Calculated properties

formula	space group	system	functional	spin population summed over all B atoms [electrons]	spin population summed over all Cu atoms [electrons]	spin population summed over all N atoms [electrons]
BN	F-43m, #216	B-site Cu, net charge +1, spin state S = 3/2, defect symmetry ~Td	hybrid DFT (HSE06)	0.00	0.84	2.16